DFT results

| Formula | Case | Functional | Remark | Result |
|---|---|---|---|---|
| solid Li2(diglyme)(hfac)2(H2O) | molecular crystal, space group P-1, 2 formula units per primitive cell, an ordered model of a disordered crystal | rev-vdW-DF2 | this method missed its lab check on differences between like compounds; melting and decomposition are ignored; this method overstates metal-organics' vapor pressures, on average over tenfold; a very soft mode may overstate the entropy and pressure; this functional's sublimation energies depend on the pseudopotentials | log10 of the vapor pressure in Pa (25 °C) -8.5; log10 of the vapor pressure in Pa (150 °C) 0.2; log10 of the vapor pressure in Pa (200 °C) 2.4; log10 of the vapor pressure in Pa (250 °C) 4.1; sublimation temperature at a vapor pressure of 1 Torr 467 K |
| solid Ni(tmeda)(acac)2 | molecular crystal, space group Pc, 2 formula units per primitive cell | rev-vdW-DF2 | this method missed its lab check on differences between like compounds; melting and decomposition are ignored; this method overstates metal-organics' vapor pressures, on average over tenfold; this functional's sublimation energies depend on the pseudopotentials | log10 of the vapor pressure in Pa (25 °C) -1.9; log10 of the vapor pressure in Pa (50 °C) -0.3; log10 of the vapor pressure in Pa (100 °C) 2.2; log10 of the vapor pressure in Pa (150 °C) 4.1; sublimation temperature at a vapor pressure of 1 Torr 372 K |